12R-Rb2LiFeF6 (R-3m, no. 166) | r2SCAN+U (on a learned potential's structures, which DFT didn't relax again where its forces were small, with any size correction from that potential's own relaxations) | F vacancy migration barrier along the lowest-energy path 0.866 eV